Simulation summary

MgZnSn2As4 [I-4] was studied in r2SCAN, where its magnetic moment equals 0.00 Bohr magnetons per atom.
Within r2SCAN+rVV10, Rb$_3$OCl [Pnma, #62] is found to have a heat of formation of -1.56 eV/atom.
Al$_{72}$SbO$_{72}$N$_{23}$ [P3m1, #156] was studied in r2SCAN, where its volume per atom equals 9.2 Å³/atom.
Within evGW0, PbMg$_{11}$Zn$_{24}$O$_{36}$ [Fmm2, #42] is found to have a calculated energy band gap of 2.83 eV.